Q: What does PET-OMat-S (machine-learned potential) give for a neutral selenium vacancy defect (VSe) in silver manganese selenide (AgMnSe2) (space group P-3m1, no. 164) (36-atom supercell, referenced to the pure elements)?
A: The energy of formation is 1.08 eV.

Task: estimate the r2SCAN+D3(BJ) result for Y2ZrAs3 (space group I4/mmm).
Answer: electronic DOS in a window of about ±0.2 eV centered on the Fermi energy 0.277 states/eV per atom

Q: What does LDA give for iridium silicide (Ir3Si2) (space group P-3m1, no. 164)?
A: The electronic DOS in a window of about ±0.4 eV centered on the Fermi energy is 0.206 states/eV per atom.

Q: What does GGA-PBEsol give for a neutral F interstitial in ScMoO4F (space group C2/m) (28-atom cell)?
A: The total magnetic moment per cell is 1 μB and the highest spin moment of any atom is 0.202 μB.

Task: estimate the sX-LDA result for a copper-on-zinc substitution (CuZn) (next to 4 Se) in Hg4Se3Te3Zn2 (space group P3m1, no. 156) (1/6 substitution) (remark: doubtful).
Answer: total magnetic moment per cell 0.000 μB and highest spin moment of any atom 0.000 μB

Q: What does SG4 give for a (100) slab of yttrium cobalt germanide (YCo2Ge2) (space group P4/nmm, no. 129) (d_slab = 8.0 Å)?
A: The electronic DOS in a window of about ±0.2 eV centered on the Fermi energy is 0.725 states/eV per atom.

Q: What does r²SCAN give for Ge2O5Sr (space group P-1, no. 2)?
A: The a is 5.565 Å, the cell length b is 5.632 Å and the unit-cell parameter c is 6.936 Å.

Task: estimate the r²SCAN result for a slab cut parallel to the (110) plane of Y2ZnIn intermetallic (≈10 Å thick, In → Pb substitution at the outermost In sites).
Answer: electronic DOS in a window of about ±0.2 eV centered on the Fermi energy 0.526 states/eV per atom

Task: estimate the r²SCAN result for a lanthanum-on-strontium substitution (LaSr) in strontium palladium silver silicide (SrPdAgSi2) (space group I-4m2, no. 119) (1/5 substitution).
Answer: a 4.359 Å, unit-cell parameter c 10.09 Å, mean distance between the dopant and its 16 nearest neighbours 3.308 Å and relative change in volume per atom -0.266 %

Q: What does GGA-PBEsol give for AsCrSe(001) (space group P213, no. 198) (d_slab = 6.0 Å)?
A: The theoretical band-gap energy is 0.00 eV.

Task: estimate the GGA-PBEsol result for TiNb5Co3Ni3 intermetallic (space group Imm2, no. 44).
Answer: ΔHf -0.20 eV per atom

Q: What does TM give for a tantalum-on-scandium substitution (TaSc) (site 1 of 2) in cubic O3Sc2 (space group Ia-3, no. 206) (1/16 substitution)?
A: The highest spin moment of any atom is 0.861 μB.

Task: estimate the HISS result for Cl17PW6 (space group Imm2, no. 44) (remark: doubtful: a missing or small moment may come from starting with too little spin, or none).
Answer: theoretical largest Eg near the Fermi energy 0.460 eV and theoretical HOMO-LUMO gap 0.426 eV

Q: What does r2SCAN+D3(BJ)-ATM give for Cl substituting for F (next to 2 Cd) in Rb2MgCdF6 (space group P4/mmm) (1 in 18)?
A: The substitutional energy is 2.57 eV.

Q: What does PET-OMat-S (machine-learned potential) give for AsIn5P2Sb2 (space group Imm2, no. 44)?
A: The G_Hill is 24.75 GPa, the E_Hill is 62.74 GPa, the ν_VRH is 0.267, the hardness (Vickers, empirical estimate) is 3.737 GPa, the longitudinal wave velocity of the polycrystalline aggregate is 3.893 km/s and the shear sound speed (polycrystalline) is 2.194 km/s.

Task: estimate the r²SCAN result for Mg substituting for In in Lu2Ni2In (space group P4/mbm) (1 in 6).
Answer: electronic DOS in a window of about ±0.4 eV centered on the Fermi energy 0.655 states/eV per atom

Q: What does r²SCAN give for MgNbFeNi (space group F-43m)?
A: The electronic DOS in a window of about ±0.4 eV centered on the Fermi energy is 0.783 states/eV per atom.

Q: What does SevenNet-l3i5 (machine-learned potential) give for a neutral palladium vacancy defect (VPd) (site 2 of 4) in HfPd9Bi2 intermetallic (space group P4/mmm, no. 123) (24-atom supercell, referenced to the pure elements)?
A: The energy of formation is 0.69 eV.

Task: estimate the SCAN+rVV10 result for a tantalum-on-titanium substitution (TaTi) in TiAl7 intermetallic (space group P2/m, no. 10) (1/4 substitution).
Answer: electronic DOS in a window of about ±0.4 eV centered on the Fermi energy 0.441 states/eV per atom

Q: What does GGA-PBEsol give for barium palladium germanide (BaPd4Ge4) (space group I4/m, no. 87)?
A: The theoretical band-gap energy is 0.00 eV.

Task: estimate the HSE06 result for CaY2Ru intermetallic (space group P4/mmm, no. 123).
Answer: theoretical band-gap energy 0.00 eV

Q: What does PET-MAD-S 1.6 (machine-learned potential) give for GeN2Zn(11-20) (space group R3m, no. 160) (d_slab = 9.6 Å)?
A: The surface formation energy is 1.34 J/m2.

Q: What does r2SCAN+D4 give for BaBeHP(11-20) (space group P3m1, no. 156) (d_slab = 13.9 Å)?
A: The E_vac − E_VBM is 3.74 eV.

Q: What does HSE06 give for a neutral phosphorus-on-antimony antisite defect (PSb) (site 2 of 5) in AlIn5PSb5 (space group P1, no. 1) (36-atom supercell, referenced to the pure elements) (remark: doubtful: it includes the strain energy of another functional's geometry)?
A: The energy of formation is 0.05 eV.

Q: What does HSE06 give for a (110) slab of Ca2HgSn intermetallic (space group Fm-3m, no. 225) (d_slab = 16.0 Å)?
A: The theoretical minimum direct energy gap is 0.283 eV.

Q: What does r2SCAN+D3(BJ)-ATM give for 1T-Se2Ti (remark: doubtful: the average over energy may be far from the value at the Fermi level itself, and can even change the other way)?
A: The electronic DOS in a window of about ±0.4 eV centered on the Fermi energy is 0.288 states/eV per atom.

Q: What does HSE06 give for Ag2O4Se(001) (space group Fddd, no. 70) (d_slab = 12.5 Å)?
A: The average distance from each atom to its closest neighbor is 1.851 Å, the film thickness measured between the outermost atomic centers is 11.47 Å and the smallest interatomic separation is 1.644 Å.

Task: estimate the HSE06 result for a (010) slab of strontium magnesium tin nitride (SrMg3SnN4) (space group Cm, no. 8) (d_slab = 6.9 Å).
Answer: E_vac − E_VBM 4.33 eV

Q: What does r²SCAN give for a neutral cobalt vacancy defect (VCo) in Fe3CoPd4 intermetallic (space group C2/m, no. 12) (32-atom supercell)?
A: The electronic DOS in a window of about ±0.4 eV centered on the Fermi energy is 0.598 states/eV per atom, the degree of spin polarisation around EF is -57.30 %, the total magnetic moment per cell is 49.95 μB and the highest spin moment of any atom is 3.387 μB.

Task: estimate the GGA-PBEsol result for Fe3Ir intermetallic (space group Pmmn, no. 59) (remark: doubtful).
Answer: min. optical phonon freq. at Γ (imag. as negative) 133.2 cm⁻¹

Q: What does HSE06+D3(BJ) give for zirconium tin selenide (ZrSnSe4) (space group Cmc21, no. 36)?
A: The theoretical minimum direct energy gap is 1.092 eV and the hole eff. mass (directional harmonic avg.) is 0.428 m_e.

Q: What does r²SCAN give for a cadmium-on-indium substitution (CdIn) (site 2 of 2) in B5In2N7 (space group Cm, no. 8) (doped with 16.7% cadmium) (remark: doubtful)?
A: The total magnetic moment per cell is 0.333 μB and the highest spin moment of any atom is 0.078 μB.